Calculations on CsSrCl3 (P1) with LDA (remark: doubtful: it includes the strain energy of another functional's geometry) yield a formation enthalpy of -2.4 eV atom⁻¹.